Computed values

We ran TASK on r2SCAN+rVV10 geometries on a shorted capacitor of polar (Pca21) Hf0.5Zr0.5O2 (001) between W(110) electrodes (8 cation planes thick, ordered alloy, bcc W strained to fit the film, abrupt single-domain model, polarization counted from cubic fluorite, with 1/2 F added for each outermost cation at its top interface) (remark: not checked against measurements) and found that its difference in average electron barrier height of the two interfaces (polarization up minus down) is 0.17 eV.

When an orthorhombic (Pca2_1) Hf₀.₅Zr₀.₅O₂(111) ferroelectric capacitor with Ru(0001) electrodes at zero bias (6 cation planes thick, ordered alloy, hcp Ru strained to fit the film, abrupt single-domain model, polarization counted from cubic fluorite, with 1/4 O removed for each outermost cation at its top interface) is calculated with PBEsol on r2SCAN+rVV10 geometries (remark: not checked against measurements), the difference in average electron barrier height of the two interfaces (polarization up minus down) is -0.02 eV and the energy difference between the two polarisation directions (upward minus downward) is 0.10 J/m^2.

We ran LDA on r2SCAN+rVV10 geometries on a shorted capacitor of wurtzite Al0.67Sc0.33N (0001) on Pt(111) and under Al(111) (8 cation planes thick, ordered alloy with zigzag chains of the rarer cation, fcc Pt and fcc Al strained to fit the film, abrupt single-domain model) (remark: not checked against measurements; an electrode reconstructed) and found that its difference in average electron barrier height of the two interfaces (polarization up minus down) is -0.30 eV and its energy difference between the two polarisation directions (upward minus downward) is 2.04 J/m^2.

When a polar tetragonal (P4mm) KNbO₃(001) slab between the (001) faces of two short-circuited aluminum electrodes (16 cation planes thick, ending in NbO2 below and KO above, fcc Al strained to fit the film, abrupt single-domain model) is calculated with PBEsol on r2SCAN+rVV10 geometries (remark: not checked against measurements; an electrode reconstructed; sensitive to the k-mesh; carriers spilled into the film in r2SCAN+rVV10, so barriers and fields reflect a pinned band edge, not the interface), the difference in average electron barrier height of the two interfaces (polarization up minus down) is -0.13 eV.